Calculated properties

According to r2SCAN+rVV10, a gain peak (mostly the rock of CH3 bonded to N) in the infrared difference spectrum (after less before, reacting groups only, field normal to the surface, 20 cm-1 line width) of the step SiMe3(NMe2) → SiMe3* + NMe2* on bare α-quartz SiO2(0001), closed by siloxane bridges (1.4 nm² cell) (remark: such values missed their lab check in r2SCAN+rVV10; the product may have lower forms) has a band position (harmonic approximation) of 1307 cm^-1.